Calculated properties

formula  case  functional  aluminum-27 nuclear quadrupole coupling eQV_zz/h [MHz]  atomic spin population (Voronoi partitioning) [electrons]
2H-aluminium nitride  Ti-Zr pair (Ti_Al–Zr_Al), charge +1, spin 1/2, about Cs symmetry, nucleus: Al with 4 N at 1.87 to 1.90 Å, 2.96 Å from the atom with the most spin, mean of 2 alike  PBEsol on HSE06 geometries  3.92  0.003